A missing O atom (VO) in Ba$_2$Ga$_6$O$_{11}$ [Pnnm] (Wyckoff position 8h (0.18, 0.55, 0.16)) was studied in DD-RSH-CAM (remark: further charges may be stable), where its transition level above valence band (+2/0) equals 4.13 eV and its transition level below conduction band (+2/0) equals 2.15 eV.
Cr in an interstitial position ($\mathrm{Cr_{i}}$) in disilicon dinitride oxide [Cmc2$_1$] (at the defect's most favorable μ limit) was studied in r²SCAN with HSE06 band edges, where its formation energy with Fermi level at valence band top (charge -3) equals 21.57 eV and its formation energy with Fermi level at valence band top (charge -4) equals 28.58 eV.
F incorporated on the Se sublattice (FSe) in Ag$_2$CdGeTeSe$_3$ [Cm] (Wyckoff site 2a, x = 0.85, y = 0, z = 0.71) was studied in DD-RSH-CAM, where its transition level above valence band (+1/0) equals 0.91 eV and its transition level below conduction band (+1/0) equals 0.01 eV.
The (201) face of antimony triselenide [C2/m] (Se termination above Se and Sb) was studied in r²SCAN+rVV10, where its surface energy equals 0.26 J/m2.